First-principles data

IOSc (space group C2/m, #12), at 300 K | r2SCAN+rVV10 | median mean free path of heat-carrying phonons 11 nm | median heat-carrier speed 2.2 km/s | median lifetime of the phonons responsible for heat conduction 5.9 ps
BaO₅Y₂Zn (space group Pnma, #62), at 600 K | r2SCAN | median mean free path of heat-carrying phonons 15 nm | median heat-carrier speed 2.8 km/s | median lifetime of the phonons responsible for heat conduction 4.2 ps
CrMoO₆Sn (space group P4₂nm, #102), at 300 K | r2SCAN+U | median mean free path of heat-carrying phonons 120 nm | median heat-carrier speed 4.0 km/s | median lifetime of the phonons responsible for heat conduction 26 ps
Ga₂InMoO₆ (space group C2/c, #15), at 600 K | r2SCAN+U | median mean free path of heat-carrying phonons 71 nm | median heat-carrier speed 3.1 km/s | median lifetime of the phonons responsible for heat conduction 18 ps
AlInO₄Zn (space group Cmcm, #63), at 600 K | r2SCAN | median mean free path of heat-carrying phonons 49 nm | median heat-carrier speed 3.5 km/s | median lifetime of the phonons responsible for heat conduction 12 ps
O₄SnZn₂ (space group Cmmm, #65), at 300 K | r2SCAN | median mean free path of heat-carrying phonons 54 nm | median heat-carrier speed 3.2 km/s | median lifetime of the phonons responsible for heat conduction 16 ps
K₃PaPb₂S₆ (space group C2/m, #12), at 300 K | r2SCAN+rVV10 | median mean free path of heat-carrying phonons 23 nm | median heat-carrier speed 1.8 km/s | median lifetime of the phonons responsible for heat conduction 10 ps
Ca₂HfS₄ (space group Cmmm, #65), at 600 K | r2SCAN | median mean free path of heat-carrying phonons 10 nm | median heat-carrier speed 2.7 km/s | median lifetime of the phonons responsible for heat conduction 4.5 ps
Sr2PbZrO6 (space group P21/c), at 600 K | r2SCAN | median mean free path of heat-carrying phonons 19 nm | median heat-carrier speed 2.9 km/s | median lifetime of the phonons responsible for heat conduction 5.1 ps
Sr5Mn5O13 (space group P4/m), at 300 K | r2SCAN+U | median mean free path of heat-carrying phonons 30 nm | median heat-carrier speed 3.5 km/s | median lifetime of the phonons responsible for heat conduction 8.3 ps
GaNaO₂ (space group R3̄m, #166), at 300 K | r2SCAN | median mean free path of heat-carrying phonons 21 nm | median heat-carrier speed 3.9 km/s | median lifetime of the phonons responsible for heat conduction 4.8 ps
PtSSe (space group C2/m, #12), at 300 K | r2SCAN+rVV10 | median mean free path of heat-carrying phonons 210 nm | median heat-carrier speed 2.6 km/s | median lifetime of the phonons responsible for heat conduction 61 ps
O₂V (space group P1̄, #2), at 600 K | r2SCAN+U | median mean free path of heat-carrying phonons 5.6 nm | median heat-carrier speed 3.6 km/s | median lifetime of the phonons responsible for heat conduction 1.5 ps
HfPbS₃ (space group Pnma, #62), at 300 K | r2SCAN+rVV10 | median mean free path of heat-carrying phonons 14 nm | median heat-carrier speed 1.5 km/s | median lifetime of the phonons responsible for heat conduction 12 ps
N₃SiTi₄ (space group P6₃/mmc, #194), at 300 K | r2SCAN | median mean free path of heat-carrying phonons 39 nm | median heat-carrier speed 4.2 km/s | median lifetime of the phonons responsible for heat conduction 9.3 ps
Pb₇SnTe₈ (space group Fm3̄m, #225), at 300 K | r2SCAN+rVV10 | median mean free path of heat-carrying phonons 3.7 nm | median heat-carrier speed 1.3 km/s | median lifetime of the phonons responsible for heat conduction 2.7 ps